Calculated properties

Compound; System; Theory; Remark; Gibbs energy change under standard-state conditions at 25 °C [kJ mol⁻¹]
aqueous conversion of [WO2(C3H3O4)2(H2O)] (distorted octahedral, singlet, ligand bound by 3 carboxyl O, protonated at carboxyl O ×2) to [WO2(C3H3O4)(C3H4O4)(OH)] (octahedral, singlet, ligand bound by 3 carboxyl O, protonated at carboxyl O ×3); "balanced by liquid water; ligand, in any protonation state: malonate"; r2SCAN-D4/SMD//B3LYP-D4 with no outer waters; not checked against measurements; -11.5
aqueous conversion of [Hf(C2O4)2(OH)(H2O)2]⁻ (pentagonal bipyramidal, singlet, ligand bound by 4 carboxyl O) to [Hf(C2O4)2(OH)(H2O)]⁻ (octahedral, singlet, ligand bound by 4 carboxyl O); "balanced by liquid water; ligand, in any protonation state: oxalate"; PBE0-D3(BJ)/SMD//B3LYP-D4 with no outer waters; not checked against measurements; 14.3
aqueous conversion of [Ti(C2H3O2)2(OH)3]⁻ (distorted octahedral, singlet, ligand bound by 3 carboxyl O) to [TiO(C2H3O2)2(OH)]⁻ (octahedral, singlet, ligand bound by 4 carboxyl O); "balanced by liquid water; ligand, in any protonation state: acetate"; PBE0-D3(BJ)/SMD//B3LYP-D4 with no outer waters; not checked against measurements; -1.5
aqueous conversion of [Ce(C4H4O4)(H2O)8]⁺ (capped square antiprismatic, doublet, ligand bound by 1 carboxyl O) to [Ce(C4H4O4)(H2O)7]⁺ (dodecahedral, doublet, ligand bound by 1 carboxyl O); "balanced by liquid water; ligand, in any protonation state: succinate"; PBE0-D3(BJ)/SMD//B3LYP-D4 with no outer waters; not checked against measurements; 2.5
aqueous conversion of [NbO(H2PO4)2(OH)(H2O)2] (distorted octahedral, singlet, ligand bound by 2 phosphoryl O, protonated at phosphoryl O ×4) to [NbO(H2PO4)(H3PO4)(OH)2(H2O)] (octahedral, singlet, ligand bound by 2 phosphoryl O, protonated at phosphoryl O ×5); "balanced by liquid water; ligand, in any protonation state: phosphate"; PBE0-D3(BJ)/SMD//B3LYP-D4 with no outer waters; not checked against measurements; 3.8
the aqueous conversion of [Zn(C6H15NO3)(H2O)2]²⁺ (distorted octahedral, singlet, ligand bound by 3 alcohol OH and 1 amine N, protonated at coordinated alcohol O ×3) to [Zn(C6H15NO3)(H2O)]²⁺ (trigonal bipyramidal, singlet, ligand bound by 3 alcohol OH and 1 amine N, protonated at coordinated alcohol O ×3); "balanced by liquid water; ligand, in any protonation state: triethanolamine"; ωB97M-V/SMD//B3LYP-D4 with no outer waters; not checked against measurements; 6.6
the aqueous conversion of [Ti(C3H2O4)2(OH)(H2O)]⁻ (octahedral, singlet, ligand bound by 4 carboxyl O) to [Ti(C3H2O4)2(OH)]⁻ (square pyramidal, singlet, ligand bound by 4 carboxyl O); "balanced by liquid water; ligand, in any protonation state: malonate"; PBE0-D3(BJ)/SMD//B3LYP-D4 with no outer waters; not checked against measurements; 7.9
aqueous conversion of [Pd(C10H12N2O8)]²⁻ (square planar, singlet, ligand bound by 2 amine N and 2 carboxyl O) to [Pd(C10H12N2O8)(H2O)]²⁻ (square planar, singlet, ligand bound by 2 amine N and 1 carboxyl O); "balanced by liquid water; ligand, in any protonation state: ethylenediaminetetraacetate"; ωB97M-V/SMD//B3LYP-D4 with no outer waters; not checked against measurements; 20.8
aqueous conversion of [Zr(C9H6NO)(OH)3(H2O)] (distorted octahedral, singlet, ligand bound by 1 phenolic O and 1 ring N) to [Zr(C9H7NO)(OH)4(H2O)] (octahedral, singlet, ligand bound by 1 phenolic O, protonated at ring N); "balanced by liquid water; ligand, in any protonation state: 8-hydroxyquinolinate"; ωB97M-V/SMD//B3LYP-D4 with no outer waters; not checked against measurements; 32.6
aqueous conversion of [V(C2H5O7P2)(OH)(H2O)3]⁻ (octahedral, triplet, ligand bound by 2 phosphoryl O, protonated at alcohol O and phosphoryl O) to [V(C2H6O7P2)(OH)2(H2O)2]⁻ (octahedral, triplet, ligand bound by 2 phosphoryl O, protonated at alcohol O and phosphoryl O ×2); "balanced by liquid water; ligand, in any protonation state: 1-hydroxyethane-1,1-diphosphonate"; PBE0-D3(BJ)/SMD//B3LYP-D4 with no outer waters; not checked against measurements; 3.3
the aqueous conversion of [Cu(C10H8N2)(H2O)4]²⁺ (octahedral, doublet, ligand bound by 2 ring N) to [Cu(C10H8N2)(H2O)2]²⁺ (square planar, doublet, ligand bound by 2 ring N); "balanced by liquid water; ligand, in any protonation state: 2,2′-bipyridine"; LC-ωPBE-D3(BJ)/SMD//B3LYP-D4 with no outer waters; not checked against measurements; 12.5
aqueous conversion of [Ru(NH3)6(H2O)]⁴⁺ (capped trigonal prismatic, singlet) to [Ru(NH3)6]⁴⁺ (octahedral, triplet); mass-balanced with liquid-phase water; ωB97M-V/SMD//B3LYP-D4 with 12 explicit outer waters and a learned potential's vibrations; "not checked against measurements; unsure by about 10 kJ/mol"; 29.0
aqueous conversion of [Ta(C6H6NO6)(OH)2(H2O)] (pentagonal bipyramidal, singlet, ligand bound by 1 amine N and 3 carboxyl O) to [Ta(C6H6NO6)(OH)2(H2O)2] (dodecahedral, singlet, ligand bound by 1 amine N and 3 carboxyl O); "balanced by liquid water; ligand, in any protonation state: nitrilotriacetate"; LC-ωPBE-D3(BJ)/SMD//B3LYP-D4 with no outer waters; not checked against measurements; 27.4
aqueous conversion of [Co(C2H6NO)(H2O)4]²⁺ (octahedral, singlet, ligand bound by 1 alcohol O and 1 amine N) to [Co(C2H6NO)(H2O)4]²⁺ (octahedral, quintet, ligand bound by 1 alcohol O and 1 amine N); ligand, in any protonation state: ethanolamine; LC-ωPBE-D3(BJ)/SMD//B3LYP-D4 with no outer waters; not checked against measurements; 27.0
aqueous conversion of [Mn(H2PO4)(H2O)5]²⁺ (octahedral, quintet, ligand bound by 1 phosphoryl O, protonated at phosphoryl O ×2) to [Mn(H3PO4)(OH)(H2O)4]²⁺ (octahedral, quintet, ligand bound by 1 phosphoryl O, protonated at phosphoryl O ×3); "balanced by liquid water; ligand, in any protonation state: phosphate"; ωB97M-V/SMD//B3LYP-D4 with 12 explicit outer waters and a learned potential's vibrations; "not checked against measurements; unsure by about 10 kJ/mol"; 14.0
aqueous conversion of [Ti(NO3)(H2O)5]²⁺ (pentagonal bipyramidal, doublet, ligand bound by 2 O) to [Ti(NO3)(H2O)7]²⁺ (square antiprismatic, doublet, ligand bound by 1 O); "balanced by liquid water; ligand, in any protonation state: nitrate"; r2SCAN-D4/SMD//B3LYP-D4 with no outer waters; not checked against measurements; 43.7
aqueous conversion of [WO3(C2H4NO2)2]²⁻ (distorted octahedral, singlet, ligand bound by 2 amine N and 1 carboxyl O) to [WO2(C2H4NO2)2(OH)2]²⁻ (octahedral, singlet, ligand bound by 2 amine N); "balanced by liquid water; ligand, in any protonation state: glycinate"; PBE0-D3(BJ)/SMD//B3LYP-D4 with no outer waters; not checked against measurements; 30.3
the aqueous conversion of [Zr(C2H3O2)(OH)(H2O)5]²⁺ (dodecahedral, singlet, ligand bound by 2 carboxyl O) to [Zr(C2H3O2)(OH)(H2O)6]²⁺ (dodecahedral, singlet, ligand bound by 1 carboxyl O); "balanced by liquid water; ligand, in any protonation state: acetate"; r2SCAN-D4/SMD//B3LYP-D4 with no outer waters; not checked against measurements; 17.1
aqueous conversion of [Ce(C4H4O6)(OH)(H2O)5] (distorted pentagonal bipyramidal, doublet, ligand bound by 1 carboxyl O, protonated at alcohol O ×2) to [Ce(C4H4O6)(OH)(H2O)3] (pentagonal bipyramidal, doublet, ligand bound by 1 alcohol OH and 2 carboxyl O, protonated at alcohol O and coordinated alcohol O); "balanced by liquid water; ligand, in any protonation state: L-tartrate"; LC-ωPBE-D3(BJ)/SMD//B3LYP-D4 with no outer waters; not checked against measurements; -15.7
aqueous conversion of [WF(OH)4(H2O)]⁻ (octahedral, triplet) to [WF(OH)4]⁻ (trigonal bipyramidal, triplet); mass-balanced with liquid-phase water; PBE0-D3(BJ)/SMD//B3LYP-D4 with no outer waters; not checked against measurements; -7.3
aqueous conversion of [B(C2H4NO2)(C2H5NO2)(OH)2] (tetrahedral, singlet, ligand bound by 1 amine N and 1 carboxyl O, protonated at amine N) to [B(C2H4NO2)2(OH)] (tetrahedral, singlet, ligand bound by 2 amine N and 1 carboxyl O); "balanced by liquid water; ligand, in any protonation state: glycinate"; PBE0-D3(BJ)/SMD//B3LYP-D4 with no outer waters; not checked against measurements; -4.6
aqueous conversion of [Sb(C3H2O4)(OH)4]⁻ (octahedral, singlet, ligand bound by 2 carboxyl O) to [Sb(C3H3O4)(OH)5]⁻ (octahedral, singlet, ligand bound by 1 carboxyl O, protonated at carboxyl O); "balanced by liquid water; ligand, in any protonation state: malonate"; r2SCAN-D4/SMD//B3LYP-D4 with no outer waters; not checked against measurements; 13.2
the aqueous conversion of [Pd(C2H4NO2)2] (square planar, singlet, ligand bound by 2 amine N and 2 carboxyl O) to [Pd(C2H4NO2)2(H2O)] (square planar, singlet, ligand bound by 2 amine N and 1 carboxyl O); "balanced by liquid water; ligand, in any protonation state: glycinate"; ωB97M-V/SMD//B3LYP-D4 with no outer waters; not checked against measurements; 36.1
aqueous conversion of [Bi(C6H4O2)(OH)(H2O)2] (roughly square pyramidal, singlet, ligand bound by 2 phenolic O) to [Bi(C6H4O2)(OH)] (trigonal pyramidal, singlet, ligand bound by 2 phenolic O); "balanced by liquid water; ligand, in any protonation state: catecholate"; ωB97M-V/SMD//B3LYP-D4 with no outer waters; not checked against measurements; -5.3